Within r2SCAN, a LaSi/SiGe(001) Schottky junction is found to have a γ_int of 0.522 J m⁻².
a ZrSi/Si(111) Schottky junction, with interfacial H was studied in r2SCAN, where its γ_int equals 0.951 J m⁻².
Within r2SCAN, a LaSi2/Ga2AsP(001) Schottky junction is found to have a γ_int of 0.145 J m⁻².
a Zn/GaSb(110) Schottky junction was studied in r2SCAN, where its γ_int equals 0.636 J m⁻².
Within r2SCAN, a Ta/GaSb(110) Schottky junction is found to have a γ_int of 0.875 J m⁻².
a Cd/BP(110) Schottky junction was studied in r2SCAN, where its γ_int equals 1.52 J m⁻².
Within r2SCAN, a RhGe/InAlAs2(110) Schottky junction is found to have a γ_int of 0.893 J m⁻².
a Ba/Ga2AsSb(110) Schottky junction was studied in r2SCAN, where its γ_int equals -2.32 J m⁻².
a Be/BAs(001) Schottky junction was studied in r2SCAN, where its γ_int equals 1.72 J m⁻².
Cr on In2AsP(110) was studied in r2SCAN, where its γ_int equals 1.23 J m⁻².
Within r2SCAN, a Re/Si(111) Schottky junction is found to have a γ_int of 0.977 J m⁻².
Within r2SCAN, a ZrSi2/Ga2AsSb(001) Schottky junction is found to have a γ_int of 0.00214 J m⁻².
Within r2SCAN, a CaSi2/Ge(111) Schottky junction is found to have a γ_int of -0.435 J m⁻².
a Ti/SiGe(110) Schottky junction was studied in r2SCAN, where its γ_int equals -1.18 J m⁻².
Tm on GaAs(110) was studied in r2SCAN, where its γ_int equals -3.34 J m⁻².
Within r2SCAN, Lu3Si5 on InAlAs2(001) is found to have a γ_int of 0.0659 J m⁻².
a Ni2Si/InP(110) Schottky junction was studied in r2SCAN, where its γ_int equals 1.31 J m⁻².
an ErSb/Si(001) Schottky junction was studied in r2SCAN, where its γ_int equals 1.03 J m⁻².
Within r2SCAN, a NbSi2/GaSb(001) Schottky junction is found to have a γ_int of 1.39 J m⁻².
Within r2SCAN, Zr5Si3 on Ga2AsP(001) is found to have a γ_int of 0.171 J m⁻².
C49-TiSi2 on AlGaSb2(001) was studied in r2SCAN, where its γ_int equals 1.09 J m⁻².
Be on Ge(001) was studied in r2SCAN, where its γ_int equals 1.57 J m⁻².
Within r2SCAN, HfSi on InP(001) is found to have a γ_int of 0.453 J m⁻².
Within r2SCAN, a ZrB2/ZnTe(110) Schottky junction is found to have a γ_int of 1.66 J m⁻².
Within r2SCAN, PtSi on GaP(001) is found to have a γ_int of 0.812 J m⁻².
a Be/InGaP2(001) Schottky junction was studied in r2SCAN, where its γ_int equals 1.41 J m⁻².
Within r2SCAN, a Mo2C/InGaAs2(001) Schottky junction is found to have a γ_int of 1.47 J m⁻².
TaGe2 on BeTe(110) was studied in r2SCAN, where its γ_int equals 1.08 J m⁻².
Within r2SCAN, NbSi2 on Ge(111) is found to have a γ_int of 1.87 J m⁻².
Within r2SCAN, a PtSi/Si(111) Schottky junction, with interfacial Li is found to have a γ_int of 0.498 J m⁻².
Within r2SCAN, a NiGa/Ga2AsSb(001) Schottky junction is found to have a γ_int of 0.755 J m⁻².
a RhGe/InAs(110) Schottky junction was studied in r2SCAN, where its γ_int equals 0.661 J m⁻².